Calculated properties

compound & symmetry & system & theory & remark & result \\
\hline
Cu₃Sn & P6₃/mmc & - & LDA & doubtful & density of states within about 0.2 eV of the Fermi energy 0.280 states/eV per atom \\
LaYMn₂Os₂P₄ & C222 & - & PBEsol & - & density of states within about 0.2 eV of the Fermi energy 0.577 states/eV per atom; arithmetic mean of the Voigt and Reuss shear moduli 95.39 GPa; VRH Young's modulus 235.8 GPa; Voigt-Reuss-Hill Poisson ratio ν_VRH 0.236; polycrystalline longitudinal elastic wave velocity vl 5.521 km/s; transverse sound velocity vt of the polycrystalline aggregate 3.246 km/s \\
SrZn₄Si₃ & P4/mmm & - & r2SCAN & - & density of states within about 0.2 eV of the Fermi energy 0.213 states/eV per atom \\
La₃SnO & Pm3̄m & - & LDA & - & density of states within about 0.2 eV of the Fermi energy 0.891 states/eV per atom; arithmetic mean of the Voigt and Reuss shear moduli 35.77 GPa; VRH Young's modulus 93.54 GPa; elastic stiffness constant C11 136.7 GPa; elastic stiffness constant C12 53.15 GPa; elastic stiffness constant C44 32.26 GPa \\
HfW₂N₂ & Immm & - & MS-B86bl & - & density of states within about 0.2 eV of the Fermi energy 0.370 states/eV per atom \\
NbTaSi₂C₄ & P3m1 & -2.4% uniaxial strain along [11-20] & BEEF-vdW & - & density of states within about 0.2 eV of the Fermi energy 0.404 states/eV per atom; strain energy Es 7.604 meV atom⁻¹; uniaxial tensile stress (negative in compression) -8.116 GPa \\
hexagonal Cr₂N & - & - & BLYP & - & density of states within about 0.2 eV of the Fermi energy 1.040 states/eV per atom \\
Ta₂N & P3̄1m & - & r2SCAN & - & density of states within about 0.2 eV of the Fermi energy 0.309 states/eV per atom \\
Mo & P6/mmm & - & HSE06 & - & density of states within about 0.2 eV of the Fermi energy 1.223 states/eV per atom; Fermi-surface average of vF 3.793 10⁵ m/s \\
Hf₂TiTe₆ & C2/m & - & LDA & - & density of states within about 0.2 eV of the Fermi energy 0.370 states/eV per atom \\
Si₂GeSn & P3m1 & -3% biaxial strain in the (10-10) plane & SCAN+rVV10 & - & density of states within about 0.2 eV of the Fermi energy 0.116 states/eV per atom \\
W3TiC2Si2 & P3m1 & - & r2SCAN & - & density of states within about 0.2 eV of the Fermi energy 0.416 states/eV per atom \\
Nb₃HfCN₃ & P4mm & - & AM05 & - & density of states within about 0.2 eV of the Fermi energy 0.434 states/eV per atom \\
Au3ZnAl2 & P4/mmm & - & HISS & - & density of states within about 0.2 eV of the Fermi energy 0.207 states/eV per atom \\
HfWS2Te2 & P3m1 & - & HSE06 & - & density of states within about 0.2 eV of the Fermi energy 0.228 states/eV per atom \\
ZrPtGe2 & P4/nmm & on the lattice of ZrCoGe2 & HSE06 & - & density of states within about 0.2 eV of the Fermi energy 0.322 states/eV per atom \\
ZrPdGa & P-6m2 & - & SG4 & doubtful & density of states within about 0.2 eV of the Fermi energy 0.588 states/eV per atom \\
NiAuSn₂ & P3̄m1 & - & AM05 & - & density of states within about 0.2 eV of the Fermi energy 0.449 states/eV per atom; Fermi-surface average of vF 7.350 10⁵ m/s \\
WSi3C4 & Amm2 & -4.5% biaxial strain in the (001) plane & rSCAN & - & density of states within about 0.2 eV of the Fermi energy 0.176 states/eV per atom \\
TiNbWAl & P4mm & at 5 GPa & LDA & - & density of states within about 0.2 eV of the Fermi energy 0.520 states/eV per atom; Fermi-surface average of vF 3.010 10⁵ m/s \\
Sr₄AgAs & P2/m & on the lattice of Ba4AgAs & rVV10 & - & density of states within about 0.2 eV of the Fermi energy 0.770 states/eV per atom \\
La₂Cu₂GeZn & P6̄m2 & - & HSE06 & - & density of states within about 0.2 eV of the Fermi energy 0.719 states/eV per atom \\
RbLiZnF₆ & P312 & -0.75% uniaxial strain along [0001] & HSE06 & - & density of states within about 0.2 eV of the Fermi energy 0.856 states/eV per atom \\
TaNb3Sn2 & Amm2 & - & optB88-vdW & - & density of states within about 0.2 eV of the Fermi energy 0.471 states/eV per atom \\